Q: What does r2SCAN+rVV10//rev-vdW-DF2 give for CHNCH* → HCN* + CH* on Si-terminated CoSi2(111) (remark: not checked against measurements)?
A: The surface reaction energy ΔE, each adsorbate in its own cell is 0.17 eV.